- delafossite copper indium oxide in R-3m, +0.5% (10-10) biaxial strain: PBEsol (remark: doubtful) direction-averaged hole mass m$_{h}$ (harmonic mean) 2.311 m0
- W$_{3}$MoS$_{8}$ in Imm2: GFN1-xTB (tight binding) direction-averaged hole mass m$_{h}$ (harmonic mean) 0.753 m0
- AlGaHfMoO$_{8}$ in Cm, +1.2% (010) biaxial strain: PBEsol (remark: doubtful) direction-averaged hole mass m$_{h}$ (harmonic mean) 6.010 m0
- NaMnAs in P4/nmm, +2.4% biaxial strain in the (110) plane: PBE (remark: doubtful: the gap is so narrow that the bands may be inverted) direction-averaged hole mass m$_{h}$ (harmonic mean) 0.357 m0
- Hf$_{2}$TiS$_{6}$ in C2/m, +2% (001) biaxial strain: LDA direction-averaged hole mass m$_{h}$ (harmonic mean) 0.665 m0, strain energy E$_{s}$ 8.798 meV/atom, average in-plane normal stress (+ tensile, − compressive) 3.489 GPa
- tungsten disulfide, isolated sheet: GFN1-xTB (tight binding) direction-averaged hole mass m$_{h}$ (harmonic mean) 0.667 m0, average in-plane Young's modulus of the sheet 112.7 N/m
- Mg$_{3}$InAlO$_{6}$ in R3m: r2SCAN direction-averaged hole mass m$_{h}$ (harmonic mean) 3.734 m0
- WMoSTe$_{3}$ in P3m1: rev-vdW-DF2 (remark: doubtful: the gap is so narrow that the bands may be inverted) direction-averaged hole mass m$_{h}$ (harmonic mean) 1.193 m0
- GeSi$_{2}$O$_{6}$ in C2, ε = +2.4% along [100], all other strain components zero: LDA (remark: doubtful) direction-averaged hole mass m$_{h}$ (harmonic mean) 2.946 m0
- ZrSnO$_{4}$ in C2, +0.5% (001) biaxial strain: PBEsol (remark: doubtful) direction-averaged hole mass m$_{h}$ (harmonic mean) 3.323 m0
- LaBi$_{2}$O$_{4}$Cl in P4/mmm: PBEsol+D3(BJ) (remark: doubtful) direction-averaged hole mass m$_{h}$ (harmonic mean) 0.969 m0
- Sn$_{2}$Ge$_{2}$SeTe$_{3}$, isolated sheet, biaxial in-plane strain ε = +1.6%: LDA direction-averaged hole mass m$_{h}$ (harmonic mean) 0.152 m0, strain energy E$_{s}$ 4.136 meV/atom, mean normal membrane stress (tension positive) 1.692 N/m
- orthorhombic tantalum(V) nitride, +1.6% (001) biaxial strain: PBEsol (remark: doubtful) direction-averaged hole mass m$_{h}$ (harmonic mean) 0.470 m0
- demicheleite-(I) (bismuth sulfoiodide): PBEsol+D3 direction-averaged hole mass m$_{h}$ (harmonic mean) 0.438 m0
- CdHgZn$_{3}$Te$_{5}$ in Cm, +2% [001] uniaxial strain: PBE+D4 direction-averaged hole mass m$_{h}$ (harmonic mean) 0.114 m0, strain energy E$_{s}$ 1.248 meV/atom, uniaxial stress (+ tensile, − compressive) 0.653 GPa
- Al$_{2}$SeS in R3m, lattice fixed to that of Ga$_{2}$SeS: PBE+D3(BJ) direction-averaged hole mass m$_{h}$ (harmonic mean) 0.454 m0
- SnCdSe$_{2}$, isolated sheet, +3% uniaxial strain along the shortest lattice vector: PBE direction-averaged hole mass m$_{h}$ (harmonic mean) 0.699 m0, strain energy E$_{s}$ 3.351 meV/atom, σ$_{2D}$ (uniaxial, tensile positive) 0.664 N/m
- HfTi$_{3}$O$_{8}$ in Immm: GLLB-SC direction-averaged hole mass m$_{h}$ (harmonic mean) 2.441 m0
- Ba$_{2}$TiSnO$_{6}$ in Amm2: r2SCAN (remark: doubtful) direction-averaged hole mass m$_{h}$ (harmonic mean) 1.103 m0
- Na$_{3}$Ag$_{2}$Cl$_{5}$ in C2/m: AM05 (remark: doubtful) direction-averaged hole mass m$_{h}$ (harmonic mean) 2.071 m0
- La$_{3}$Y$_{3}$TaNbSe$_{14}$ in P1: PBE (remark: doubtful) direction-averaged hole mass m$_{h}$ (harmonic mean) 0.490 m0
- Pb3ZrTi2O9 in P4mm: PBE+U direction-averaged hole mass m$_{h}$ (harmonic mean) 0.599 m0
- Li$_{2}$TaNbO$_{6}$ in C2/c: PBE direction-averaged hole mass m$_{h}$ (harmonic mean) 1.637 m0, relative energy E$_{rel}$ (reference: C2 ordering) -0.247 meV/atom
- TiWO$_{5}$ in Pmma: PBE (remark: doubtful) direction-averaged hole mass m$_{h}$ (harmonic mean) 2.064 m0